With LDA on r²SCAN+rVV10 geometries, we obtain for a ferroelectric Pca2_1 Hf0.5Zr0.5O2(001) film sandwiched between Ti-terminated TiN(111) electrodes under short-circuit conditions (8 cation planes thick, ordered alloy, rock-salt TiN strained to fit the film, abrupt single-domain model, polarization counted from cubic fluorite, with 1/2 H added for each outermost cation at its top interface, at the bottom electrode) (remark: the same calculation in r2SCAN+rVV10 missed its lab check; includes any change in the interface's bonding) a ferroelectric modulation of the electron barrier height (polarisation away from minus towards the electrode) of 0.48 eV.